Calculated properties

## ordered Zr0.2Ti0.8N (R-3m, No. 166)
PBEsol results
elastic tensor component C33: 504.8 GPa
elastic tensor component C44: 218.1 GPa
polycrystalline Poisson's ratio ν (Hill average): 0.232

## ScIn2AlO6 (R3, No. 146)
PBEsol results
lattice parameter a: 5.272 angstrom
unit cell dimension c: 14.05 angstrom

## PtNiGeSi (P21/m), (010) surface, 7.2 Å film
PBE results
density of states within about 0.2 eV of the Fermi energy: 0.557 states/eV per atom

## nickel arsenide (Cm, No. 8)
r²SCAN results
density of states within about 0.4 eV of the Fermi energy: 0.486 states/eV per atom

## AgNO2 (Imm2), sheet, 3 layers
LDA results
EA: 6.32 eV

## TiVSi2 (Immm), (100) surface, 6.8 Å film
r²SCAN results
calculated band gap: 0.00 eV

## InAlN2 (Pna21), (010) surface, 10.0 Å film
PBEsol results
valence band maximum below the vacuum level: 5.59 eV

## ordered Ge0.5Si2.5N4 (Pm, No. 6), substitutional aluminum impurity at the silicon site (Al_Si) (site 4 of 5), 10% Al-doped
PBEsol results
remark: doubtful: the moment doesn't fit the electron count, so bands are partly filled on this k-mesh
total spin moment per cell: 0.518 μB
largest local spin magnetic moment μ_spin: 0.106 μB